| crystal | symmetry | case | functional | remark | result |
|---|---|---|---|---|---|
| VPt$_{3}$Se$_{8}$ | No. 10 | neutral antisite Se on the Pt sublattice (site 2 of 3), cell size N$_{atoms}$ = 24 | hybrid DFT (HSE06) | - | net spin magnetic moment per cell 3.676 μ_B; largest atomic spin magnetic moment 1.892 μ_B |
| M-yttrium niobate | - | Cd at the Nb position, 1/4 substitution | BLYP | - | net spin magnetic moment per cell 2.999 μ_B; largest atomic spin magnetic moment 0.412 μ_B |
| Cs2K2ZnSb2 | R-3m | Ge substituting for Sb, 1 in 8 | PBEsol+U | - | net spin magnetic moment per cell 1 μ_B; largest atomic spin magnetic moment 0.229 μ_B |
| NaMnSi$_{2}$O$_{6}$ clinopyroxene | - | Ni at the Mn position, 1/4 substitution | DFT (r2SCAN) | - | net spin magnetic moment per cell 13 μ_B; largest atomic spin magnetic moment 3.396 μ_B |
| VRu$_{2}$Si | No. 123 | Ta at the vanadium position, 1/8 substitution | DFT-PBEsol | doubtful | net spin magnetic moment per cell 5.628 μ_B |
| double perovskite MgLa$_{2}$GeO$_{6}$ | - | Ir at the Mg position, 1/4 substitution | SOGGA | - | net spin magnetic moment per cell 0.999 μ_B; largest atomic spin magnetic moment 0.599 μ_B |
| Ba$_{2}$SiSe$_{4}$ | No. 40 | B at the Si position, 1/4 substitution | SOGGA11 | - | net spin magnetic moment per cell 1 μ_B; largest atomic spin magnetic moment 0.174 μ_B |
| ScTaO$_{4}$ (scandium tantalate) | No. 10 | neutral Ta vacancy defect, cell size N$_{atoms}$ = 24 | PBEsol+SOC | doubtful: the cell, or its vacuum, may be too small for this result | net spin magnetic moment per cell 2.999 μ_B; largest atomic spin magnetic moment 0.765 μ_B; maximum magnitude of the site-projected orbital moment 0.002 μ_B |
| SrRuIrO$_{6}$ | No. 149 | neutral interstitial F, cell size N$_{atoms}$ = 27 | optB86b-vdW | doubtful: the moment doesn't fit the electron count, so bands are partly filled on this k-mesh | net spin magnetic moment per cell 2.315 μ_B; largest atomic spin magnetic moment 0.635 μ_B |
| KLiSO4 | P31c | Zn substituting for Li, 1 in 6 | DFT-PBEsol | - | net spin magnetic moment per cell 1 μ_B; largest atomic spin magnetic moment 0.171 μ_B |
| GaSF | No. 58 | Sb at the S position, 1/8 substitution | r²SCAN+D3(BJ) | - | net spin magnetic moment per cell 1 μ_B; largest atomic spin magnetic moment 0.341 μ_B |
| wurtzite BP | P63mc | Br substituting for P, 4.17% Br | r²SCAN+D3(BJ) | doubtful | net spin magnetic moment per cell 0.148 μ_B; largest atomic spin magnetic moment 0.019 μ_B |